- Ga2Zn3CdAg2S8 in P1, no. 1, 4 GPa: r2SCAN meta-GGA hole conductivity effective mass (directional harmonic mean) 0.566 m_e
- Pd7NiB4 in Cm, no. 8, -1.6% uniaxial strain parallel to [001]: PET-MAD-S 1.6 (machine-learned potential) volume per atom 12 Å^3/atom
- ordered NiS0.5Se0.5 in I-4m2, no. 119: WC volume per atom 17 Å^3/atom
- corundum-type Mg4Ta2O9 in P-3c1: r2SCAN meta-GGA (remark: doubtful) hole conductivity effective mass (directional harmonic mean) 1.316 m_e
- Al2Co3Mn in P-3m1, no. 164: PBEsol+DMFT largest long-lived d-shell local moment in the paramagnetic state 3.214 μB, largest equal-time local magnetic moment of any d shell 3.441 μB
- CaRuPtSi2 in I-4m2: r2SCAN meta-GGA 589 nm reflectivity 52.25 %, n at 589 nm 2.826, absorption index k at 589 nm 3.006, n at 193 nm 1.874, absorption index k at 193 nm 1.720
- C3H9IGe in P21/m, on the lattice of C3H9ISn: HSE06+D3(BJ) calculated band-gap energy 5.2 eV
- Al4RhCo3 in Im-3m, no. 229: r2SCAN meta-GGA enthalpy of formation -0.7 eV per atom